Computed values

NaLiTa2O4 (sodium lithium tantalum oxide) (P-3m1, No. 164)
functional: HSE06 hybrid DFT
computed VBM–CBM gap: 2.46 eV